When Y substituting for Hf at the (-111) twin boundary in monoclinic HfO2 (substituting for Hf 1.0 Å from the boundary plane, charge -1, one solute atom per 1.32 nm²) is calculated with r2SCAN meta-GGA (remark: not checked against measurements; no finite-size charge correction; the two grains differ in potential), the E_seg relative to a substitutional site in bulk HfO₂ (negative if bound) is -0.70 eV.